rhombohedral Ga<sub>7</sub>N<sub>2</sub>P<sub>2</sub>Sb<sub>3</sub> in No. 160
functional: optB88-vdW
electronic density of states near the Fermi level (within about 0.4 eV): 0.132 states/eV per atom

tetragonal ordered Ta<sub>0.5</sub>Nb<sub>2.5</sub>In in No. 139
functional: DFT-PBEsol
electronic density of states near the Fermi level (within about 0.2 eV): 0.593 states/eV per atom
polycrystalline shear modulus in the Voigt-Reuss-Hill approximation: 65.83 GPa
Hill-averaged Young's modulus: 173.4 GPa
elastic constant C<sub>11</sub>: 271.6 GPa
elastic constant C<sub>12</sub>: 105.6 GPa
elastic constant C<sub>13</sub>: 119.6 GPa

orthorhombic Al<sub>3</sub>GaIn<sub>2</sub>Sb<sub>6</sub> in No. 21
functional: DFT-PBEsol
heat of formation: -0.10 eV/atom

ReFe2In in Fm-3m, on the lattice of MnFe2In
functional: PBEsol+DMFT
maximum PM-phase persistent d-shell moment: 1.103 Bohr magnetons
maximum equal-time d-shell moment: 1.974 Bohr magnetons
QP mass enhancement: 2.846

monoclinic Cd<sub>2</sub>Na<sub>2</sub>SSe<sub>2</sub> in No. 12
functional: DFT-r2SCAN
heat of formation: -0.98 eV/atom

tetragonal Cd<sub>2</sub>La<sub>3</sub>Zn in No. 123
functional: DFT-r2SCAN
heat of formation: -0.36 eV/atom

tetragonal BaMgOSr<sub>2</sub> in No. 123
functional: DFT-r2SCAN
volume per atom: 31.6 Å³ per atom

orthorhombic Cd<sub>2</sub>HgMgS<sub>4</sub> in No. 38
functional: DFT (LDA)
hole eff. mass (directional harmonic avg.): 0.270 mₑ

triclinic Ag<sub>2</sub>HgS<sub>2</sub>SeSnTe in No. 1
functional: DFT-HSE06
computed E<sub>g</sub> (direct): 0.591 eV

rhombohedral Pb<sub>3</sub>Si<sub>2</sub> in No. 166
functional: DFT (LDA)
remark: without LO-TO splitting
maximum zone-center phonon frequency (no LO-TO splitting): 437 1/cm

NaFeO3 in R-3
functional: LDA+U
maximum spin magnetic moment on a single atom: 2.804 Bohr magnetons

15R-SiC in R3m, -0.8% biaxial strain in the (11-20) plane
functional: non-SCC DFTB (tight binding)
lowest zone-center optical phonon frequency (negative if imaginary): 173.7 1/cm